Compound	Symmetry	Case	Theory	Remark	Result
MnRuO7S	#36	-	r²SCAN+U+rVV10	the magnetic order is undecided	largest atomic moment 3.93 μB; magnetisation 0.19 T; lead of parallel spins over the best other order -188 meV per magnetic atom
Pt2VTi	#139	double counting: fixed, bands: r2scan, kelvin: 600	r²SCAN+DMFT at 600 K with a fixed double counting	-	magnetic ions' share of the states at the poorer edge of the gap by DMFT, taken as 0 if there is no gap or a wide band sets it 0.00 %